Simulation summary

Calculations on FeCr4Nb5 (P4/mmm) with PET-OMat-S (machine-learned potential) (remark: without LO-TO splitting) yield an ω_max(Γ) of 273 cm⁻¹.

Calculations on Al2Ag2Co (I4mm) with PBEsol (remark: without LO-TO splitting) yield an ω_max(Γ) of 317 cm⁻¹.

With PBEsol, we obtain for ZnCdMgSe3 (P3m1) (remark: without LO-TO splitting) an ω_max(Γ) of 298 cm⁻¹.

Calculations on Sn2In5 (C2/m) with PET-OMAD-S (machine-learned potential) (remark: without LO-TO splitting) yield an ω_max(Γ) of 100 cm⁻¹.

Calculations on KH2NiPO5 (Pmn2_1) with PBEsol (remark: without LO-TO splitting) yield an ω_max(Γ) of 3305 cm⁻¹.

With PET-OMat-S (machine-learned potential), we obtain for AlWTaTi (F-43m) (remark: without LO-TO splitting) an ω_max(Γ) of 312 cm⁻¹.

With SevenNet-0 (machine-learned potential), we obtain for IrNbTaTi (F-43m) (remark: without LO-TO splitting) an ω_max(Γ) of 168 cm⁻¹.

With PBEsol, we obtain for Zr3TaSi2 (Fmm2) (remark: without LO-TO splitting) an ω_max(Γ) of 370 cm⁻¹.

With PET-OMat-S (machine-learned potential), we obtain for Co4MnGe6 (I-42m) (remark: without LO-TO splitting) an ω_max(Γ) of 338 cm⁻¹.

With PBEsol, we obtain for Pd2Au8Al (C2/m) (remark: without LO-TO splitting) an ω_max(Γ) of 199 cm⁻¹.

With PBEsol, we obtain for Ru2Co5 (R-3m) (remark: without LO-TO splitting) an ω_max(Γ) of 275 cm⁻¹.

With MACE-MPA-0 (machine-learned potential), we obtain for ZnRh2Ca2 (C2/c) (remark: without LO-TO splitting) an ω_max(Γ) of 206 cm⁻¹.

With PET-MAD-S 1.6 (machine-learned potential), we obtain for Sn4PtIr (P4/mmm) (remark: without LO-TO splitting) an ω_max(Γ) of 175 cm⁻¹.

With MACE-MPA-0 (machine-learned potential), we obtain for Al3ZnBa (I-4m2) (remark: without LO-TO splitting) an ω_max(Γ) of 287 cm⁻¹.

With PBEsol, we obtain for Cu6ZrHf (R-3) (remark: without LO-TO splitting) an ω_max(Γ) of 252 cm⁻¹.

Calculations on CrTi2CN2 (Immm) with PBEsol (remark: without LO-TO splitting) yield an ω_max(Γ) of 684 cm⁻¹.

With PBEsol, we obtain for CoBaO3 (Cmcm) (remark: doubtful; without LO-TO splitting) an ω_max(Γ) of 658 cm⁻¹.

With PBEsol, we obtain for RuTaO4 (I4_1md) (remark: doubtful; without LO-TO splitting) an ω_max(Γ) of 808 cm⁻¹.

Calculations on Cu2SiS2Se (Imm2) with PET-MAD-S 1.6 (machine-learned potential) (remark: without LO-TO splitting) yield an ω_max(Γ) of 523 cm⁻¹.

With MACE-MPA-0 (machine-learned potential), we obtain for Sc2TiRh3 (P4/mmm) (remark: without LO-TO splitting) an ω_max(Γ) of 247 cm⁻¹.

Calculations on CoFe2Mn2 (Fmmm) with MEAM (force field) (remark: without LO-TO splitting) yield an ω_max(Γ) of 260 cm⁻¹.

With MACE-MPA-0 (machine-learned potential), we obtain for Zr5HfC4 (C2/m) (remark: without LO-TO splitting) an ω_max(Γ) of 585 cm⁻¹.

With PET-MAD-S 1.6 (machine-learned potential), we obtain for Pd7Rh2 (P-31m) (remark: without LO-TO splitting) an ω_max(Γ) of 208 cm⁻¹.

With PBEsol, we obtain for MgRh4Zn3 (R-3m) (remark: without LO-TO splitting) an ω_max(Γ) of 326 cm⁻¹.